At the TASK level, Ac$_3$O$_4$Br (P4/mmm, no. 123) shows a calculated bandgap of 4.46 eV.
According to r2SCAN meta-GGA, Hf$_2$MnRh (P4/mmm, no. 123) (+0.8% axial strain in the [110] direction) has a V/N of 16.3 Å³/atom.
According to r2SCAN meta-GGA, W$_3$Ag (Pm$\bar{3}$m, no. 221) has a lattice parameter a of 3.990 Å, a crystal density of 17.23 g/cm^3 and an average nearest-neighbour interatomic distance of 2.822 Å.
According to DFT (PBEsol), Ta3Nb3CN2 (P3m1) has a lowest optical-branch frequency at the BZ center (negative for an imaginary mode) of 58.14 cm-1, an ab-plane electron-phonon resistivity at 300 K of 22.78 μΩ cm, a c-axis ρ$_e$-ph at 300 K of 20.00 μΩ cm, an e-ph coupling constant of 0.469 and an electron mean free path λ (300 K) of 5.898 nm.
At the HSE06 hybrid DFT level, Pb$_4$MgSe$_2$Te$_3$ (R3m, no. 160) (remark: without LO-TO splitting) shows a highest-frequency Γ mode without LO–TO splitting of 212 cm-1.
According to r2SCAN meta-GGA, Y$_3$GaInN$_5$ (Imm2, no. 44) has a crystal density of 6.463 g/cm^3, an average nearest-neighbour interatomic distance of 2.314 Å, a lattice parameter a of 3.347 Å, a lattice constant b of 4.807 Å, a unit-cell parameter c of 16.65 Å and an average of the 6 shortest interatomic distances from the Y site of 2.388 Å.
At the HSE06 hybrid DFT level, Li$_2$Ba$_2$ZrS$_5$ (C2/m, no. 12) shows a calculated bandgap of 1.91 eV.
At the r2SCAN meta-GGA level, Ni$_2$AuSn$_2$ (P3m1, no. 156) (under an applied pressure of 6 GPa) (remark: without LO-TO splitting) shows a highest-frequency Γ mode without LO–TO splitting of 258 cm-1.
At the HSE06 hybrid DFT level, Cu$_2$MgI$_4$ (I$\bar{4}$2m, no. 121) shows a V/N of 33.8 Å³/atom.
According to DFT (PBEsol), CaMgAu$_2$ (P4/mmm, no. 123) (strained +3.6% in shear between [100] and [001]) (remark: without LO-TO splitting) has a highest-frequency Γ mode without LO–TO splitting of 249 cm-1.
At the GFN1-xTB (tight binding) level, B$_4$PAs$_2$Sb (R3m, no. 160) (+1% biaxial strain in (11$\bar{2}$0), no Poisson relaxation) shows a calculated bandgap of 0.80 eV.
According to r2SCAN meta-GGA, NiWO4 (P-1) (remark: not the ground state) has a crystal density of 8.004 g/cm^3, an average nearest-neighbour interatomic distance of 1.874 Å, a lattice constant b of 4.902 Å, a unit-cell parameter c of 5.661 Å and an average of the 4 shortest interatomic distances from the Ni site of 2.039 Å.
According to DFT-LDA, InAl$_3$P$_3$Bi (P3m1, no. 156) (under an applied pressure of 4.5 GPa) has a V/N of 22.2 Å³/atom.
According to HSE06 hybrid DFT, CaMnSn (P4/nmm) (on the lattice of CaRhSn) has a calculated bandgap of 0.00 eV.
According to DFT (PBEsol), CaAg$_2$GaGe (I4mm, no. 107) has a DOS within ~0.2 eV of E$_F$ of 0.427 states/eV per atom, a Voigt–Reuss–Hill shear modulus of 23.52 GPa, a modulus of elasticity (Hill average) of 63.80 GPa, a second-order elastic constant C$_{11}$ of 106.1 GPa, a second-order elastic constant C$_{12}$ of 38.59 GPa and a second-order elastic constant C$_{13}$ of 69.40 GPa.
At the HISS level, Ag4Au4Ge (I4/mmm) (remark: doubtful) shows a DOS within ~0.2 eV of E$_F$ of 0.205 states/eV per atom.